When H₂* → 2 H* on EtCp-precovered Rh(211) (2.2 EtCp/nm²) (in-plane cell area 1.78 nm²) is calculated with rev-vdW-DF2 (remark: the layer rearranges into a higher form than its reference, and a lower one may exist; the search may have missed a lower arrangement of the layer), the TS bond distance of the cleaving H–H bond is 1.18 Å, the TS imaginary mode frequency with a frozen slab (absolute value) is 646 1/cm, the net adsorbate charge at the transition state from Bader analysis is -0.08 e and the E_ZPE(TS) − E_ZPE(IS) is -0.03 eV.

When the reaction H2* → 2 H* on Al-terminated Al3Ti(110) precovered with 3.6 N(CH3)2 per nm² (in-plane cell area 1.4 nm²) is calculated with rev-vdW-DF2 (remark: DFT didn't follow the whole path), the TS bond distance of the cleaving H–H bond is 0.77 Å, the TS imaginary mode frequency with a frozen slab (absolute value) is 322 1/cm, the net adsorbate charge at the transition state from Bader analysis is -0.10 e and the E_ZPE(TS) − E_ZPE(IS) is 0.03 eV.